DFT results

Q: What does RPBE ΔSCF on r2SCAN+rVV10 geometries give for a surface Co atom (bonded to 9 Co, and to S of the adsorbate; 0.1 Å above the adsorbate-free surface's top heavy atom; one of 2 alike) beside intact adsorbed EtSH on Co(0001) (clean surface) (surface concentration Γ = 1.19 nm⁻²) (remark: its lab check passed, but had no case like this; at best metastable, as a reacted form is lower; about the mean of a spin-split line)?
A: The Co 2p3/2 CLS relative to the substrate component is -0.09 eV.

Q: What does r2SCAN ΔSCF on r2SCAN+rVV10 geometries give for a surface Co atom (bonded to 7 Si, and to 2 C of the adsorbate; 0.6 Å below the adsorbate-free surface's top heavy atom) beside intact adsorbed C2H2 on pristine CoSi₂(111) terminated by a complete Si–Co–Si triple layer (surface concentration Γ = 0.91 nm⁻²) (remark: its lab check passed, but had no case like this)?
A: The Co 2p3/2 CLS relative to the substrate component is -0.04 eV, the initial-state term of ΔE_B(Co 2p3/2) relative to the substrate line is 0.07 eV and the ΔBE_final(Co 2p3/2) vs. substrate peak is -0.11 eV.